Computed values

Silicon substituting for arsenic (Si_As) in AuGeAs (C2, no. 5) was studied in r2SCAN with HSE06 band edges, where its ε(0/-1) − E_v equals 0.00 eV and its E_c − ε(0/-1) equals 0.45 eV. Within r2SCAN with HSE06 band edges, PdCa2O4 (Pbam, no. 55) (remark: only lower bounds) is found to have a p-type Fermi-level pinning energy relative to the valence band maximum of 0.65 eV and an n-type doping limit (E_CBM − E_F) of 0.07 eV. A (010)-oriented surface of BiGa4As3 (Amm2, no. 38) (top layer half a plane of As, then Ga) was studied in r2SCAN+rVV10, where its specific surface energy equals 0.8 J/m². A (01-12)-oriented surface of MoF3 (R-3c, no. 167) (top layer half a plane of F, then F and Mo) was studied in r2SCAN+U, where its outward relaxation of surface F atoms relative to the slab center equals -0.65 Å. Within r²SCAN, a (111)-oriented surface of cubic double perovskite OsBa2NaO6 (top layer Na, then Ba) is found to have an E_vac − E_F of 1.5 eV. Te on Hg's site in HgTe (P3221) was studied in r2SCAN+rVV10 with HSE06 band edges (remark: further charges may be stable), where its PL band width W(300 K) for hole capture by the -2 state equals 0.23 eV. Within r2SCAN+U, a (110)-oriented surface of VNbO4 (C2/m, no. 12) (top layer O, then O and V) is found to have an atom-projected moment m of the V atoms closest to the surface of 1.47 μB. The (12-2) surface of Li2CuW2O8 (P-1) (ending in O (out of LiO4) over LiO4, CuW2, LiO3 (out of LiO4) and LiO4) was studied in r²SCAN, where its atom-projected moment m of the Cu atoms closest to the surface equals 0.65 μB.